Calculated properties

Calculations on free-standing 2H-WS$_{2}$ monolayer with an adsorbed Sn atom with hybrid DFT (HSE06) (remark: not checked against measurements) yield a formation energy when neutral (from α-Sn) of 2.55 eV.
Calculations on selenium atom replacing sulfur in a free-standing 2H-MoS$_{2}$ monolayer with r2SCAN+rVV10 (remark: not checked against measurements) yield a formation energy when neutral (from solid Se and α-S) of 0.36 eV.
Calculations on an adatom of Na on free-standing monolayer 1T-HfS2 with rev-vdW-DF2 (remark: depends on the cell's size; not checked against measurements) yield a formation energy when neutral (from bcc Na) of -1.31 eV.
Calculations on aluminum atom replacing tungsten in a free-standing 2H-WSe$_{2}$ monolayer with hybrid DFT (HSE06) (remark: a lower bound, as the guest's own compounds aren't counted; not checked against measurements) yield a formation energy when neutral (W-rich, with Al from fcc Al) of 2.59 eV and a formation energy when neutral (Se-rich, with Al from fcc Al) of 0.65 eV.
Calculations on monolayer 2H-MoSe$_{2}$:V (free-standing), V on the Mo site with an adjacent vacancy of Se with hybrid DFT (HSE06) (remark: a hybrid suits the metal reservoir poorly; a lower bound, as the guest's own compounds aren't counted; not checked against measurements) yield a formation energy when neutral (Mo-rich, with V from bcc V) of 1.55 eV and a formation energy when neutral (Se-rich, with V from bcc V) of 0.40 eV.
Calculations on Ni on Pt's site in free-standing monolayer 1T-PtS2 with r2SCAN+rVV10 (remark: not checked against measurements) yield a formation energy when neutral (from fcc Ni and fcc Pt) of 0.47 eV.
Calculations on isolated C adatom on an unsupported 1T-SnS$_{2}$ monolayer with r2SCAN+rVV10 (remark: the same atoms are lower as another defect; not checked against measurements) yield a formation energy when neutral (from graphite) of 4.46 eV.
With r2SCAN+rVV10, we obtain for Br-for-S substitution in a freestanding 1T-phase ZrS$_{2}$ monolayer (remark: depends on the cell's size; a lower bound, as the guest's own compounds aren't counted; not checked against measurements) a formation energy when neutral (Zr-rich, with Br from solid Br) of -2.42 eV and a formation energy when neutral (S-rich, with Br from solid Br) of 0.18 eV.
Calculations on Fe on Mo's site in free-standing monolayer 2H-MoTe2 with r2SCAN+rVV10 (remark: not checked against measurements) yield a formation energy when neutral (from bcc Fe and bcc Mo) of 1.92 eV.
Calculations on Mo on S's site in free-standing monolayer MoSSe (Janus 2H) with rev-vdW-DF2 (remark: not checked against measurements) yield a formation energy when neutral (from bcc Mo and α-S) of 5.52 eV.
Calculations on F substituting for Se in free-standing monolayer GaSe with r2SCAN+rVV10 (remark: not checked against measurements) yield a formation energy when neutral (from F2 gas and solid Se) of -0.89 eV.
Calculations on an adatom of Bi on free-standing monolayer phosphorene with rev-vdW-DF2 (remark: not checked against measurements) yield a formation energy when neutral (from solid Bi) of 1.74 eV.